Simulation summary

compound & space group & case & method & remark & surface energy σ [J/m2] & observed \\
\hline
B1 TaC(0 0 1) surface & - & 13.3 Å thick layer & DFT-PBE & doubtful: it includes the strain energy of another functional's geometry & 1.38 & TaC (phase not stated): mean surface energy 1.29 J/m² (1373 K) \\
rhombohedral hafnium niobium carbide HfNbC$_{2}$(10$\bar{1}$0) surface & R$\bar{3}$m, rhombohedral & 4.6 Å thick layer & DFT-PBEsol & - & 4.13 & - \\
zinc-blende AlN(1 1 0) surface & - & 9.3 Å thick layer & DFT (r2SCAN) & doubtful: it includes the strain energy of another functional's geometry & 2.52 & - \\
trigonal nickel cobalt sulfide NiCoS$_{2}$(10$\bar{1}$0) surface & P$\bar{3}$m1, trigonal & 11.6 Å thick layer & MACE-MPA-0 (machine-learned potential) & - & 0.34 & - \\
tetragonal GeSiO$_{4}$(1 1 0) surface & I4$_{1}$md, tetragonal & 4.3 Å thick layer & SevenNet-0 (machine-learned potential) & - & 0.75 & - \\
rhombohedral BaCO$_{3}$(11$\bar{2}$0) surface & R3m, rhombohedral & 8.1 Å thick layer & DFT (LDA) & doubtful: it includes the strain energy of another functional's geometry & 0.58 & - \\
trigonal GeSiCSn(11$\bar{2}$0) surface & P3m1, trigonal & 7.4 Å thick layer & DFT-PBE & - & 0.81 & - \\
tetragonal Cs$_{2}$FI(1 0 0) surface & P4/mbm, tetragonal & 4.4 Å thick layer & PET-MAD-S 1.6 (machine-learned potential) & - & 0.15 & - \\
hexagonal close-packed Ni(0001) surface & - & 4.0 Å thick layer & vdW-DF-C09 & doubtful: it includes the strain energy of another functional's geometry & 2.77 & Ni (Fm-3m): mean surface energy 1.86 J/m² \\
monoclinic Mg$_{2}$CdHg$_{2}$S$_{2}$Te$_{3}$(0 1 0) surface & Cm, monoclinic & 8.7 Å thick layer & PET-OMat-S (machine-learned potential) & - & 0.20 & - \\
orthorhombic iridium nickel silicide IrNiSi$_{2}$(1 1 0) surface & Pmm2, orthorhombic & 4.5 Å thick layer & DFT-PBE & doubtful: it includes the strain energy of another functional's geometry & 1.09 & - \\
orthorhombic TaW$_{2}$Mo$_{3}$ intermetallic & Cmm2, orthorhombic & (0 1 0) facet, 4.5 Å thick layer & MACE-MPA-0 (machine-learned potential) & - & 2.75 & - \\
KLaTiO4 & P4/nmm & (100) surface, 3.8 Å film & DFT-PBEsol & - & 0.73 & - \\
tetragonal WGeSi(1 1 0) surface & I4mm, tetragonal & 11.6 Å thick layer & PET-MAD-S 1.6 (machine-learned potential) & - & 1.75 & - \\
orthorhombic manganese cobalt boride MnCoB$_{2}$(1 0 0) surface & Pmn2$_{1}$, orthorhombic & 7.6 Å thick layer & DFT-PBE & - & 2.94 & - \\
tetragonal tantalum silicide TaSi$_{2}$(1 0 0) surface & I4/mmm, tetragonal & 9.8 Å thick layer & SevenNet-0 (machine-learned potential) & - & 1.55 & - \\